{"formula": "amorphous oxide with a metal composition of In:Ga:Zn = 3:1:1", "case": "O atom (bonded to 1 In, 1 Ga and 2 Zn; 2.65 Å from the defect) at interstitial H (charge -1; as a hydroxyl; nearest metals Ga at 2.4 Å, Zn at 2.7 Å, Ga at 2.8 Å, Zn at 2.8 Å and Zn at 3.0 Å)", "xc": "r²SCAN", "remark": "not checked against measurements; a learned potential made the glass; it may ionize in a larger cell; metals trap two of the electrons, and in HSE06 such forms are almost never as stable as charge +1; includes a lasting rearrangement of the glass; without the cell's charged background, about 0.2 eV higher per unit of positive charge; with the core hole its sign may differ", "initial-state O 1s binding-energy shift (relative to its element's mean in the defect-free film) [eV]": 0.59, "initial-state O 1s binding-energy shift (relative to the same atom without the defect) [eV]": -0.23}
{"formula": "gaseous SiFBr2", "case": "name: dibromofluorosilyl radical", "xc": "ωB97M-V without VV10//ωB97X-D3(BJ)", "remark": "not checked against measurements", "mean static electronic polarizability [Å³]": 10.6}
{"formula": "amorphous oxide with a metal composition of In:Ga:Zn = 5:1:6", "case": "O atom (bonded to 1 In and 3 Zn; 2.62 Å from the defect) at an O vacancy holding two H (charge 0; as two H on metals; the missing O was bonded to 2 In and 1 Ga; nearest metals Ga at 1.8 Å, In at 2.1 Å, Zn at 3.0 Å, In at 3.2 Å and Zn at 3.4 Å)", "xc": "HSE06 on r2SCAN geometries", "remark": "such values missed their lab check; a learned potential made the glass; includes a lasting rearrangement of the glass", "quadrupole coupling C_Q of ¹⁷O [MHz]": -3.37}
{"formula": "zinc-blende GeSi", "sg": "F-43m", "case": "Be on Si's site", "xc": "DD-RSH-CAM", "remark": "a further charge may be stable", "highest stable charge [e]": 0.00, "lowest stable charge [e]": -2}
{"formula": "Y in place of Hf paired with a vacancy of O at the 180° domain wall on (100) in polar orthorhombic (Pca21) Hf0.5Zr0.5O2", "case": "with the tetragonal pattern reversed and the polar layers in register, cations ordered in planes that alternate along c, charge +1, defect at (0, 0, 0) and (-0.25, -0.25, -0.25) of the non-polar parent's cell, 3-fold O site, one defect per 51 Å² of wall", "xc": "r2SCAN+rVV10", "remark": "the defect changes its form as the wall passes", "shortest bond of Y (in its preferred domain) [Å]": 2.25, "Bader charge of Y (in its preferred domain) [e]": 2.26}
{"formula": "TiCl3* → TiCl2* + Cl* on Si-terminated C54-TiSi2(111) (13.2 preadsorbed Si/nm²)", "case": "supercell area of 1.36 nm²", "xc": "RPBE//rev-vdW-DF2", "remark": "the surface itself rearranges; an adsorbed state may be short-lived; the search may have missed a lower arrangement of the layer", "reverse activation barrier from the separately adsorbed products [eV]": 1.23}
{"formula": "antimony-doped HfO2 in the polar Pca2_1 phase, Sb on 18.8% of cation sites with compensating V_O on 4.69% of O sites", "case": "σ = 0, Hf26Sb6O61 SQS (one configuration), lowest path found for P reversal of 32 f.u., no constraint on the path", "xc": "r2SCAN+rVV10", "volume per cation site (at the transition state) [Å³]": 34.61, "calculated band gap (at the transition state) [eV]": 2.86}
{"formula": "amorphous oxide with a metal composition of In:Ga:Zn = 2:2:1", "case": "O atom (bonded to 2 Ga and 1 Zn at 1.82 to 1.99 Å), undefected host, quenched structure no. 4", "xc": "r²SCAN", "remark": "such values missed their lab check; a learned potential made the glass", "quadrupole coupling C_Q of ¹⁷O [MHz]": 5.15, "field-gradient asymmetry η": 0.63}
{"formula": "HCOOH* dissociation to CHOH* and O* on the Ru(0001) surface with 1.9 preadsorbed EtCp ligands per nm²", "case": "supercell area of 1.59 nm²", "xc": "harmonic transition-state theory on rev-vdW-DF2", "remark": "this method missed its lab check on clean surfaces' barriers; an adsorbed state may be short-lived", "log10 of the backward rate constant in s⁻¹ (300 °C, per site at unit coverages)": 2.3}
{"formula": "an isolated pair of neutral Ca and W atoms", "case": "lowest electronic state found, relative to the separate atoms", "xc": "scalar-relativistic Hartree-Fock", "remark": "not checked against measurements", "interaction energy (0.7 Å apart) [eV]": 629.5, "interaction energy (0.8 Å apart) [eV]": 378.5, "interaction energy (0.9 Å apart) [eV]": 234.5}
{"formula": "tetragonal TaP", "sg": "I41md, no. 109", "case": "isolated 1.09 nm thick (112) slab, 10 atomic layers thick, inequivalent surfaces, Ta termination on top, current in the [11-1] direction at 300 K", "xc": "RPBE on rescaled r2SCAN geometries", "remark": "not checked against measurements; functionals differ widely on its moments", "ballistic conductance per width [G₀/nm]": 2.39, "ballistic conductance per cross-sectional area [×10¹⁵ S/m²]": 0.169, "ratio to the bulk's ballistic conductance per area": 5.47, "ratio to the bulk's conductivity (at the same constant relaxation time)": 2.54, "share of the ballistic conductance in the majority spin channel [%]": 48}
{"formula": "Ce-substituted Pca2₁ ZrO2, 6.25% of cation sites", "case": "(111) film, 0% biaxial strain, one Zr30Ce2O64 SQS", "xc": "LDA", "remark": "not checked against measurements", "lattice constant a [Å]": 5.225, "lattice constant b [Å]": 5.048, "lattice constant c [Å]": 5.063}
{"formula": "β-Si3N4(0001) with 6.0 OH and 6.0 NH per nm², carrying the product of O-H* + MoOF4 → O-MoOF3* + HF", "case": "reaction MoOF3* + H2 → MoHF3(OH)*, surface cell area 1.50 nm²", "xc": "r2SCAN+rVV10", "remark": "not checked against measurements; the precursor's own reaction is doubtful; the slab has a lower form", "activation barrier (from the adsorbed state) [eV]": 2.24, "transition-state energy (relative to the separated reactants) [eV]": 2.14, "reaction energy (from the separated reactants to the adsorbed products, with the surface annealed) [eV]": 1.19}
{"formula": "aqueous cleavage of the Si-O bond of SiF2-O in the ring SiF2O(SiH2O)4 (a cluster model of SiO2) by acid hydrolysis with H3O⁺", "case": "associative pathway, 3 additional explicit waters, etchant concentration 1 mol/L", "xc": "LC-ωPBE-D3(BJ)/SMD//B3LYP-D4", "remark": "this method missed its lab check; the change with temperature is unreliable; probably too high, as the hydronium must stay beside the bond", "log10 of the Eyring rate per bond in s⁻¹ (80 °C, 1 mol/L of etchant)": -0.6, "log10 of the Eyring rate per bond in s⁻¹ (160 °C, 1 mol/L of etchant)": -0.2}
{"formula": "combined attack of HF and H3O⁺ on a Si(OH)3-OSi(OH)F2 cluster representing SiO2 with Si–O bond rupture in aqueous medium", "case": "1 M pre-complexed etchant, +3 explicit H2O, associative route", "xc": "ωB97M-V/C-PCM//B3LYP-D4", "remark": "this method missed its lab check; in ωB97M-V/SMD it lies below a neighboring minimum, so is no barrier from that side", "Gibbs energy of the second transition state relative to the separated reactants (H transfer, 25 °C) [kJ/mol]": 30.4}
{"formula": "cubic CeO2", "sg": "Fm-3m, no. 225", "case": "fluorite, sheared on the (111) plane in the [11-2] direction, all other stresses relaxed to zero", "xc": "HSE06 on r2SCAN geometries", "remark": "past the first instability in r2SCAN; on a coarse k-mesh that may miss the band edges", "band gap (at r2SCAN's highest stress) [eV]": 3.23}